When NbReSe2Te2 (P3m1) is calculated with rVV10, the spin polarization near the Fermi level is 4.88 %.
When CuMgY2 (P4mm) (keeping the MgY2Ag lattice) is calculated with GGA-PBEsol, the spin polarization near the Fermi level is -6.52 %.
When Ge4HfNi2V (P4mm) (keeping the HfTiNi2Ge4 lattice) is calculated with HSE, the spin polarization near the Fermi level is 18.07 % and the maximum site-projected spin moment is 1.962 μ_B.
When CrTa3 (P4/mmm) (keeping the Ta3W lattice) is calculated with rSCAN, the spin polarization near the Fermi level is -36.30 % and the maximum site-projected spin moment is 2.088 μ_B.
When Fe2TaZr (P4/mmm) is calculated with HSE (remark: doubtful), the spin polarization near the Fermi level is -29.10 %.
We ran r²SCAN on cobalt digermanide (Pnnm) (keeping the IrGe2 lattice) (remark: doubtful) and found that its spin polarization near the Fermi level is 23.96 %.
We ran GGA-PBEsol on MoO8WY2 (C2) (remark: doubtful: two programs disagree under PBEsol) and found that its spin polarization near the Fermi level is 31.39 % and its maximum site-projected spin moment is 0.753 μ_B.
When Au2CrO2 (P-3m1) is calculated with HSE, the spin polarization near the Fermi level is 76.48 % and the maximum site-projected spin moment is 2.582 μ_B.